| Crystal | Space group | Case | Method | Workfunction [eV] |
|---|---|---|---|---|
| Ni3Ge2 | R-3m | (10-11) surface, 8.3 Å film | DFT (r2SCAN) | 4.68 |
| RhNi2Te6 | P-31m | (10-10) surface, 5.8 Å film | DFT (r2SCAN) | 5.21 |
| Pd4Ag | #71 | (001) facet, 20.8 Å thick | hybrid DFT (HSE06) | 5.07 |
| CaMnRuGe2 | #119 | (100) facet, 8.0 Å thick | DFT (PBEsol) | 4.07 |
| YZn2Ge2 | #63 | (001) facet, 7.9 Å thick | HSEsol | 4.07 |
| ScPd4Ga2Al | #166 | (10-10) facet, 6.3 Å thick | rev-vdW-DF2 | 4.16 |
| In3Se4 | - | Pb substituting for In (6-fold site) in a sheet, 1 in 12 | hybrid DFT (HSE06) | 5.04 |
| Rh5CoAl4 | #123 | (110) facet, 4.2 Å thick | DFT (r2SCAN) | 4.78 |